formula & space group & method & result \\
\hline
Fe$_2$Rh$_3$Pt$_2$ & Cmmm, no. 65 & r²SCAN & first-neighbor distance r(Fe–Pt) 2.63 Å; first-neighbor distance r(Fe–Rh) 2.65 Å; d$_{NN}$(Rh–Rh) 2.69 Å \\
Ba$_3$HfSn$_2$O$_9$ & P-3m1, no. 164 & r²SCAN & bulk-to-shear modulus ratio 1.58; compressional wave velocity 6.31 km s⁻¹; transverse wave speed c$_T$ 3.70 km s⁻¹; average sound velocity 4.10 km s⁻¹; T$_D$ 504 K; minimum lattice thermal conductivity 1.3 W/m·K \\
Ti$_3$Ir$_2$Au & P4/mmm, no. 123 & r²SCAN & first-neighbor distance r(Ti–Ir) 2.65 Å; first-neighbor distance r(Ti–Au) 2.88 Å \\
Na8As2Te & Immm & r2SCAN+rVV10 & average electron effective mass 0.14 m₀ \\
ErPtGe & Pnma, no. 62 & r²SCAN & ρλ along the worst axis 26.5 ×10⁻¹⁶ Ω m² \\
Ca$_2$Pd$_3$Cu & R-3m, no. 166 & r²SCAN & cell volume per atom 18.2 A^3/atom \\
Ba$_3$Ag$_2$PuO$_9$ & P-3m1, no. 164 & r²SCAN & 4d orbital population per Ag atom (occupied states) 9.2; DOS-weighted average of E − E$_F$ over occupied Ag 4d states -4.17 eV; 5p orbital population per Ba atom (occupied states) 5.9; DOS-weighted average of E − E$_F$ over occupied Ba 5p states -11.86 eV; 6d orbital population per Pu atom (occupied states) 1.7; DOS-weighted average of E − E$_F$ over occupied Pu 6d states -4.56 eV \\
Ba$_3$Y(BO$_3$)$_3$ & R-3, no. 148 & HSE & computed E$_{gap}$ 6.47 eV \\
LaFeGe$_3$ & Cmmm, no. 65 & r²SCAN & ρλ along the worst axis 117 ×10⁻¹⁶ Ω m² \\
KLiTcBr6 & P-31c & r2SCAN+rVV10 & Li quadrupolar coupling magnitude 0.011 MHz; highest pure quadrupole resonance frequency of lithium 0.005 MHz; Tc-site V$_{zz}$ -0.081 ×10²¹ V/m²; Tc-site field-gradient asymmetry parameter 0.17; Tc quadrupolar coupling magnitude 0.254 MHz; highest pure quadrupole resonance frequency of technetium 0.042 MHz \\
NaLi2Mn(CO3)(PO4) & P-1 & r2SCAN+U & n-type DOS effective mass 0.64 m₀; effective density of states in the conduction band at 300 K 1.3e+19 per cm³; gap to the next-higher conduction band in the same spin channel 0.56 eV; hole effective mass 17 m₀; valence-band density-of-states effective mass 11 m₀; hole effective density of states (Nv) at 300 K 9.4e+20 per cm³ \\
ordered LaGe$_{0.75}$Si$_{0.25}$ & Pmm2, no. 25 & r²SCAN & 4p orbital population per Ge atom (occupied states) 2.7; DOS-weighted average of E − E$_F$ over occupied Ge 4p states -2.52 eV; 3p orbital population per Si atom (occupied states) 2.7; DOS-weighted average of E − E$_F$ over occupied Si 3p states -2.51 eV \\